Calculated properties

Task: estimate the r²SCAN result for LaRh3Y2 (space group P-3m1).
Answer: volume-specific absorption cross-section σ_abs/V of a small sphere in H₂O (400–700 nm) 19 μm²/μm³ and volume-specific absorption cross-section σ_abs/V of a small sphere in H₂O (700–1350 nm) 6.7 μm²/μm³

Task: estimate the r²SCAN result for Hf2Ir3Y (space group P4/mmm).
Answer: volume-specific absorption cross-section σ_abs/V of a small sphere in H₂O (400–700 nm) 16 μm²/μm³ and volume-specific absorption cross-section σ_abs/V of a small sphere in H₂O (700–1350 nm) 4.9 μm²/μm³

Q: What does r²SCAN give for C2NSe3Zr6 (space group C2/m)?
A: The volume-specific absorption cross-section σ_abs/V of a small sphere in H₂O (400–700 nm) is 17 μm²/μm³ and the volume-specific absorption cross-section σ_abs/V of a small sphere in H₂O (700–1350 nm) is 5.6 μm²/μm³.

Q: What does r²SCAN give for AgScZn (space group P63/mmc)?
A: The volume-specific absorption cross-section σ_abs/V of a small sphere in H₂O (400–700 nm) is 25 μm²/μm³ and the volume-specific absorption cross-section σ_abs/V of a small sphere in H₂O (700–1350 nm) is 5.8 μm²/μm³.

Q: What does r²SCAN give for GaZr (space group I41/amd)?
A: The volume-specific absorption cross-section σ_abs/V of a small sphere in H₂O (400–700 nm) is 16 μm²/μm³ and the volume-specific absorption cross-section σ_abs/V of a small sphere in H₂O (700–1350 nm) is 6.2 μm²/μm³.

Q: What does r²SCAN give for Cu2PtZn (space group I-4m2)?
A: The volume-specific absorption cross-section σ_abs/V of a small sphere in H₂O (400–700 nm) is 20 μm²/μm³ and the volume-specific absorption cross-section σ_abs/V of a small sphere in H₂O (700–1350 nm) is 4.2 μm²/μm³.

Task: estimate the r²SCAN result for IrMoSiV (space group F-43m).
Answer: volume-specific absorption cross-section σ_abs/V of a small sphere in H₂O (400–700 nm) 5.8 μm²/μm³ and volume-specific absorption cross-section σ_abs/V of a small sphere in H₂O (700–1350 nm) 1.5 μm²/μm³

Q: What does r²SCAN give for In9ScY2 (space group P4/mmm)?
A: The volume-specific absorption cross-section σ_abs/V of a small sphere in H₂O (400–700 nm) is 13 μm²/μm³ and the volume-specific absorption cross-section σ_abs/V of a small sphere in H₂O (700–1350 nm) is 3.5 μm²/μm³.

Q: What does r²SCAN give for Sr2Ag4Ga3Ge (space group P-4m2)?
A: The volume-specific absorption cross-section σ_abs/V of a small sphere in H₂O (400–700 nm) is 30 μm²/μm³ and the volume-specific absorption cross-section σ_abs/V of a small sphere in H₂O (700–1350 nm) is 3.7 μm²/μm³.

Q: What does r²SCAN give for Mn2Co2NiIrAl2 (space group P-4m2)?
A: The volume-specific absorption cross-section σ_abs/V of a small sphere in H₂O (400–700 nm) is 11 μm²/μm³ and the volume-specific absorption cross-section σ_abs/V of a small sphere in H₂O (700–1350 nm) is 5.7 μm²/μm³.

Q: What does r²SCAN give for AgAu6Ba2Sn (space group C2/m)?
A: The volume-specific absorption cross-section σ_abs/V of a small sphere in H₂O (400–700 nm) is 28 μm²/μm³ and the volume-specific absorption cross-section σ_abs/V of a small sphere in H₂O (700–1350 nm) is 4.7 μm²/μm³.

Task: estimate the r²SCAN result for LaMg6Zn6 (space group Immm).
Answer: volume-specific absorption cross-section σ_abs/V of a small sphere in H₂O (400–700 nm) 10 μm²/μm³ and volume-specific absorption cross-section σ_abs/V of a small sphere in H₂O (700–1350 nm) 2.6 μm²/μm³

Task: estimate the r²SCAN result for Y3CS2 (space group C2/m).
Answer: volume-specific absorption cross-section σ_abs/V of a small sphere in H₂O (400–700 nm) 12 μm²/μm³ and volume-specific absorption cross-section σ_abs/V of a small sphere in H₂O (700–1350 nm) 23 μm²/μm³

Q: What does r²SCAN give for La2Ag2In3 (space group Cmcm)?
A: The volume-specific absorption cross-section σ_abs/V of a small sphere in H₂O (400–700 nm) is 22 μm²/μm³ and the volume-specific absorption cross-section σ_abs/V of a small sphere in H₂O (700–1350 nm) is 6.1 μm²/μm³.

Q: What does r²SCAN give for Ag2Al3Ga2 (space group P-1)?
A: The volume-specific absorption cross-section σ_abs/V of a small sphere in H₂O (400–700 nm) is 6.9 μm²/μm³ and the volume-specific absorption cross-section σ_abs/V of a small sphere in H₂O (700–1350 nm) is 1.5 μm²/μm³.

Q: What does r²SCAN give for Cu5Y2Zn5 (space group Pmmm)?
A: The volume-specific absorption cross-section σ_abs/V of a small sphere in H₂O (400–700 nm) is 30 μm²/μm³ and the volume-specific absorption cross-section σ_abs/V of a small sphere in H₂O (700–1350 nm) is 3.1 μm²/μm³.

Task: estimate the r²SCAN result for AuGeN2Ti4 (space group P-6m2).
Answer: volume-specific absorption cross-section σ_abs/V of a small sphere in H₂O (400–700 nm) 16 μm²/μm³ and volume-specific absorption cross-section σ_abs/V of a small sphere in H₂O (700–1350 nm) 4.7 μm²/μm³

Task: estimate the r²SCAN result for Li4MgPt2In (space group P-4m2).
Answer: volume-specific absorption cross-section σ_abs/V of a small sphere in H₂O (400–700 nm) 30 μm²/μm³ and volume-specific absorption cross-section σ_abs/V of a small sphere in H₂O (700–1350 nm) 3.1 μm²/μm³

Task: estimate the r²SCAN result for MgRh3Zn4 (space group P4/mmm).
Answer: volume-specific absorption cross-section σ_abs/V of a small sphere in H₂O (400–700 nm) 22 μm²/μm³ and volume-specific absorption cross-section σ_abs/V of a small sphere in H₂O (700–1350 nm) 5.3 μm²/μm³

Q: What does r²SCAN give for Ca2Cu3Ge4Ru (space group P-4m2)?
A: The volume-specific absorption cross-section σ_abs/V of a small sphere in H₂O (400–700 nm) is 23 μm²/μm³ and the volume-specific absorption cross-section σ_abs/V of a small sphere in H₂O (700–1350 nm) is 4.4 μm²/μm³.

Q: What does r²SCAN give for NiZn2Zr (space group Pmmn)?
A: The volume-specific absorption cross-section σ_abs/V of a small sphere in H₂O (400–700 nm) is 20 μm²/μm³ and the volume-specific absorption cross-section σ_abs/V of a small sphere in H₂O (700–1350 nm) is 5.6 μm²/μm³.

Task: estimate the r²SCAN result for CoCuTi2 (space group Fm-3m).
Answer: volume-specific absorption cross-section σ_abs/V of a small sphere in H₂O (400–700 nm) 13 μm²/μm³ and volume-specific absorption cross-section σ_abs/V of a small sphere in H₂O (700–1350 nm) 7.3 μm²/μm³

Q: What does r²SCAN give for Al4Au3GeLa2 (space group P-4m2)?
A: The volume-specific absorption cross-section σ_abs/V of a small sphere in H₂O (400–700 nm) is 16 μm²/μm³ and the volume-specific absorption cross-section σ_abs/V of a small sphere in H₂O (700–1350 nm) is 6.6 μm²/μm³.

Q: What does r²SCAN give for MgHfP2 (space group R-3m)?
A: The volume-specific absorption cross-section σ_abs/V of a small sphere in H₂O (400–700 nm) is 16 μm²/μm³ and the volume-specific absorption cross-section σ_abs/V of a small sphere in H₂O (700–1350 nm) is 1.4 μm²/μm³.

Q: What does r²SCAN give for CuNi5Zn4 (space group P4/mmm)?
A: The volume-specific absorption cross-section σ_abs/V of a small sphere in H₂O (400–700 nm) is 26 μm²/μm³ and the volume-specific absorption cross-section σ_abs/V of a small sphere in H₂O (700–1350 nm) is 4.9 μm²/μm³.

Task: estimate the r²SCAN result for Fe5TiZr4 (space group P4/mmm).
Answer: volume-specific absorption cross-section σ_abs/V of a small sphere in H₂O (400–700 nm) 13 μm²/μm³ and volume-specific absorption cross-section σ_abs/V of a small sphere in H₂O (700–1350 nm) 6.7 μm²/μm³

Task: estimate the r²SCAN result for AsMnPdPt4 (space group P4/mmm).
Answer: volume-specific absorption cross-section σ_abs/V of a small sphere in H₂O (400–700 nm) 12 μm²/μm³ and volume-specific absorption cross-section σ_abs/V of a small sphere in H₂O (700–1350 nm) 3.7 μm²/μm³

Q: What does r²SCAN give for LaAg3Au (space group I4mm)?
A: The volume-specific absorption cross-section σ_abs/V of a small sphere in H₂O (400–700 nm) is 32 μm²/μm³ and the volume-specific absorption cross-section σ_abs/V of a small sphere in H₂O (700–1350 nm) is 5.2 μm²/μm³.

Task: estimate the r²SCAN result for O6PdTeTl (space group P-31c).
Answer: volume-specific absorption cross-section σ_abs/V of a small sphere in H₂O (400–700 nm) 9.7 μm²/μm³ and volume-specific absorption cross-section σ_abs/V of a small sphere in H₂O (700–1350 nm) 14 μm²/μm³

Task: estimate the r²SCAN result for Ir2SiSn (space group Pmmn).
Answer: volume-specific absorption cross-section σ_abs/V of a small sphere in H₂O (400–700 nm) 15 μm²/μm³ and volume-specific absorption cross-section σ_abs/V of a small sphere in H₂O (700–1350 nm) 6.7 μm²/μm³

Task: estimate the r²SCAN result for SrLa2Pt (space group R3m).
Answer: volume-specific absorption cross-section σ_abs/V of a small sphere in H₂O (400–700 nm) 38 μm²/μm³ and volume-specific absorption cross-section σ_abs/V of a small sphere in H₂O (700–1350 nm) 7.1 μm²/μm³

Q: What does r²SCAN give for PSc3Te2 (space group C2/m)?
A: The volume-specific absorption cross-section σ_abs/V of a small sphere in H₂O (400–700 nm) is 12 μm²/μm³ and the volume-specific absorption cross-section σ_abs/V of a small sphere in H₂O (700–1350 nm) is 10 μm²/μm³.